Computed values

* Hf_In-H complex near the amorphous Al2O3/bixbyite In2O3(001) interface, 3.7 Å from interface 1, on the bixbyite In2O3 side: HISS (remark: one site in one model; not checked against measurements) passivation energy (negative if exothermic) referenced to molecular H2, for EF at mid-gap in bixbyite In2O3 -1.08 eV
* aqueous oxidation of the Si-Si bond of Si(SiH3)(PH2)(OH)-SiH3 (a cluster model of silicon with phosphorus) by peracetic acid, explicit solvation by 3 extra waters, 1 molar etchant, oxidation in more than one elementary step: ωB97M-V/SMD//B3LYP-D4 (remark: this method missed its lab check) ΔEel(separated reactants → reactant complex) -35.6 kJ/mol, ΔE_elec of TS1 (Si–O formation, H transfer) vs. separated reactants 21.8 kJ/mol, electronic energy ΔE of the addition intermediate referenced to the free reactants 3.3 kJ/mol, electronic energy of the second transition state relative to the separated reactants (Si-O forms, Si-Si breaks and O-O breaks) 23.2 kJ/mol, E_elec(PC) rel. to isolated reactants -579.7 kJ/mol
* Si0.5Ge0.5(100)-(2×1):H (one H bonded to each dimer atom), gain peak (mostly the antisymmetric deformation of CH3 bonded to N) in the infrared difference spectrum (after less before, reacting groups only, field normal to the surface, 20 cm-1 line width) of the step Si-H* + Hf(NMe2)4 → Si-Hf(NMe2)3* + HNMe2, cell covering 1.2 square nanometres: r2SCAN+rVV10 (remark: one random arrangement of the alloy; the product may have lower forms) ω_harm 1466 cm^-1
* alpha-GaN, Pd substitutional on Ga (PdGa), total magnetic moment 2 μB for q = +1 and 3 μB for q = 0: DD-r2SCAN (remark: such values missed their lab check) lattice relaxation energy in charge state +1, starting from the relaxed structure of charge state 0 0.45 eV, dimensionless Huang–Rhys coupling constant S for the defect relaxing in charge state +1 from its charge 0 geometry 8.9, effective phonon energy ħΩ in charge state +1, along the +1/0 configuration coordinate 42 meV, lattice relaxation energy in charge state 0, starting from the relaxed structure of charge state +1 0.51 eV, dimensionless Huang–Rhys coupling constant S for the defect relaxing in charge state 0 from its charge +1 geometry 10, effective phonon energy ħΩ in charge state 0, along the +1/0 configuration coordinate 44 meV
* a-TiO2 slab with 4.1 surface OH per nm², reaction O-H* + RuCpEt(CO)2 → O-Ru(C5H5)(CO)2* + C2H6 (RuCpEt(CO)2 = dicarbonyl(cyclopentadienyl)(ethyl)ruthenium), cell footprint 1.46 nm²: r2SCAN+rVV10 (remark: not checked against measurements; one patch of a glass that a learned potential made) energy of the adsorbed products relative to the separated reactants -1.42 eV, ΔE, separated reactants → separated products -1.10 eV, energy cost of desorbing the volatile by-product 0.32 eV
* gaseous GeMe2(OH)2, name: dihydroxydimethylgermane: ωB97X-D3(BJ) center–ligand internuclear distance R(Ge–C) 1.933 angstrom, center–ligand internuclear distance R(Ge–O) 1.787 angstrom, θ(C–Ge–C) 117 deg, smallest C–Ge–O bond angle 104 deg, maximum C-Ge-O angle 112 deg, θ(O–Ge–O) 108 deg
* surface reaction Al(N(CH3)2)3Cl(ads) → Al(N(CH3)2)2Cl(ads) + N(CH3)2(ads) on aluminum-terminated Al3Ta(110): harmonic transition-state theory on optB88-vdW//rev-vdW-DF2 (remark: the same calculation in rev-vdW-DF2 missed its lab check on barriers; the barrier may be too low, as DFT didn't follow the whole path) log10(kf/s⁻¹) at 200 °C 9.8, log10(kf/s⁻¹) at 300 °C 10.3, log10(kf/s⁻¹) at 400 °C 10.7, lg(k_rev/s⁻¹) at 300 °C, site-normalised, unit coverages 1.5
* gaseous Ag(O2CH), name: (formato)silver: ωB97M-V//ωB97X-D3(BJ) O(2p) character of the hole left by vertical ionisation 84 %, Ag(4d) character of the hole left by vertical ionisation 14 %, RMS radius of the vertically ionized orbital 1.6 angstrom
* gaseous Cu(MeCp)2: PBE0-D3(BJ) molecular dipole 0.66 D, E_HOMO -5.41 eV, calculated HOMO-LUMO energy gap 2.59 eV, zero-point vibrational energy 579.2 kJ/mol, entropy at 298 K and standard pressure 497 J/(mol K), harmonic wavenumber of the most intense infrared absorption 1367 cm^-1
* alpha-quartz O2Si in P3221, no. 154, interstitial Si (Si(i)), net spin moment: 0 μB for charge +4, 1 μB for charge +3, metastable defect configuration for charge +4: HSE06 (remark: one charge is never the lowest (negative U); an unsure charge correction; one vibration describes it poorly; such values missed their lab check) dimensionless Huang–Rhys coupling constant S for the defect relaxing in charge state +4 from its charge +3 geometry 89, effective phonon energy ħΩ in charge state +4, along the +4/+3 configuration coordinate 32 meV, dimensionless Huang–Rhys coupling constant S for the defect relaxing in charge state +3 from its charge +4 geometry 120, effective phonon energy ħΩ in charge state +3, along the +4/+3 configuration coordinate 19 meV, emission linewidth at 0 K for electron capture by the +4 charge state 0.51 eV
* amorphous ternary oxide containing gallium and zinc in a mole ratio of 1 to 5, Zn atom (bonded to 4 O at 1.92 to 2.10 Å), sample 2, generated by quenching, no defect introduced: HSE06 on r2SCAN geometries (remark: such values missed their lab check; a learned potential made the glass) C_Q(⁶⁷Zn) 23.8 MHz
* Zr⁻ production from gas-phase ZrH by electron attachment with H atom loss: PBE0-D3(BJ)//ωB97X-D3(BJ) (remark: not checked against measurements; a ground state's spin is unsure; an atom's spin-orbit lowering may be too small) thermochemical threshold at 0 K 2.21 eV